{"formula": "trigonal ordered In0.5Ga0.5P0.75As0.25 (11-20)", "sg": "P3m1", "case": "8.0 Å film", "xc": "r2SCAN+D3(BJ)", "surface formation energy [J m⁻²]": 0.70}
{"formula": "Ca3Mg8La", "sg": "R3m", "case": "neutral Ca interstitial, 48-atom cell", "xc": "v2-sregTM", "DOS within ~0.4 eV of E_F [states/eV per atom]": 0.724}
{"formula": "orthorhombic SSeTeZn3", "sg": "Imm2", "case": "neutral selenium vacancy, 30-atom cell, from the pure elements", "xc": "HSE06", "remark": "doubtful: it includes the strain energy of another functional's geometry", "ΔE_f [eV]": 3.64}
{"formula": "monoclinic thallium copper zirconium sulfide (Tl2Cu2ZrS4)", "sg": "C2/m", "case": "neutral sulfur-on-copper antisite defect, 27-atom cell", "xc": "r2SCAN", "remark": "doubtful: the moment doesn't fit the electron count, so bands are partly filled on this k-mesh", "cell spin magnetic moment [μ_B]": 0.569, "largest on-site spin moment [μ_B]": 0.062}
{"formula": "trigonal indium tin vanadium bromide (InSnVBr6)", "sg": "P312", "xc": "r2SCAN", "lattice constant a [Å]": 7.108, "lattice constant c [Å]": 6.968}
{"formula": "orthorhombic Ir-Al compound Ir5Al6", "sg": "Immm", "xc": "HSE06", "calculated band gap [eV]": 0.00}
{"formula": "orthorhombic La-Co-Al compound LaCoAl (1 0 0)", "sg": "Pbcm", "case": "16.7 Å film", "xc": "HSE06", "DOS within ~0.2 eV of E_F [states/eV per atom]": 0.498}
{"formula": "tetragonal barium nickel phosphide (BaNi2P4)", "sg": "I4/mmm", "xc": "PET-OMat-S (machine-learned potential)", "V/N [Å^3/atom]": 17.8}
{"formula": "orthorhombic Br2FY", "sg": "Immm", "case": "freestanding sheet, 1 layer", "xc": "HSE06+D3", "calculated band gap [eV]": 5.05}
{"formula": "tetragonal CoFe3La4N4Sn4", "sg": "I-42m", "xc": "PBEsol", "calculated band gap [eV]": 0.00}
{"formula": "orthorhombic Y-Pd-Ga compound YPdGa2", "sg": "Cmcm", "case": "neutral palladium-on-yttrium antisite defect, 32-atom cell, from the pure elements", "xc": "SevenNet-0 (machine-learned potential)", "ΔE_f [eV]": 1.58}
{"formula": "baddeleyite-type TiO2", "sg": "P21/c", "case": "(010) surface, 7.3 Å film", "xc": "LDA", "remark": "doubtful: it includes the strain energy of another functional's geometry", "surface formation energy [J m⁻²]": 2.34, "measured": "TiO2 (rutile, P42/mnm): mean surface energy = 2.2 J/m² (calorimetry)"}
{"formula": "hafnium selenide (HfSe3)", "case": "sulfur incorporated on the selenium sublattice (3-fold site) in a sheet, 1 in 48", "xc": "r2SCAN+D3(BJ)-ATM", "remark": "doubtful: it includes the strain energy of another functional's geometry", "ΔE_sub [eV]": -0.33}
{"formula": "tetragonal SiTaTe", "sg": "P4/nmm", "case": "bromine incorporated on the tellurium sublattice, 1 in 8", "xc": "N12", "DOS within ~0.4 eV of E_F [states/eV per atom]": 0.483}
{"formula": "tetragonal Y-Ru-Zn compound Y3Ru2Zn (1 0 1)", "sg": "P4/mmm", "case": "12.9 Å film", "xc": "GAM", "calculated band gap [eV]": 0.00}
{"formula": "AgP2VS6", "sg": "P2/c", "xc": "r2SCAN+D3(BJ)", "remark": "not the ground state", "net spin moment [μ_B/atom]": 0.20}
{"formula": "trigonal ordered Cs0.5Rb0.5CdP (11-20)", "sg": "P-3m1", "case": "8.8 Å film", "xc": "HISS", "calculated band gap [eV]": 1.85}
{"formula": "tetragonal barium gold aluminum silicide (Ba2Au2Al6Si3)", "sg": "I4mm", "case": "mercury incorporated on the aluminum sublattice (next to 1 Al and 4 Au), 1 in 12", "xc": "r2SCAN", "DOS within ~0.4 eV of E_F [states/eV per atom]": 0.317}
{"formula": "Mg2SiO4", "sg": "P-3m1", "case": "Nb substituting for Si, 1 in 6", "xc": "PBEsol", "remark": "doubtful: the run may have ended in a false, metastable or unconverged electronic or spin state", "ΔE_sub [eV]": 3.21}
{"formula": "Y15ScSi16", "sg": "Fmm2", "xc": "r2SCAN", "lattice constant a [Å]": 8.533, "lattice parameter b [Å]": 15.31, "lattice constant c [Å]": 21.07}
{"formula": "tetragonal Pd-Cu-In compound Pd2CuIn", "sg": "I4/mmm", "case": "neutral palladium-on-copper antisite defect, 32-atom cell", "xc": "HSE06", "DOS within ~0.4 eV of E_F [states/eV per atom]": 0.206}
{"formula": "tetragonal BeGeTe4Tl2", "sg": "I-42m", "case": "bismuth incorporated on the beryllium sublattice, 1 in 4", "xc": "r2SCAN+SOC", "calculated E_gap (HOMO-LUMO) [eV]": 0.000}
{"formula": "cubic Mg-Nb-Ru-Al compound MgNbRuAl", "sg": "F-43m", "xc": "TASK", "remark": "doubtful", "hole eff. mass (directional harmonic avg.) [m0]": 0.321}
{"formula": "tetragonal Ni-Cu-Al compound NiCuAl2", "sg": "P4/mmm", "xc": "LDA (VWN)", "DOS within ~0.2 eV of E_F [states/eV per atom]": 0.233, "⟨v_F⟩ [10⁵ m/s]": 9.093}